Simulation summary

compound & space group & theory & remark & energy of mixing from GaSH and GaTeH in the P1 structure [meV/atom] \\
\hline
Ga4TeS3H4 & P1 & rVV10 & doubtful: the cell and its end members may not have kept one structure & 21.34 \\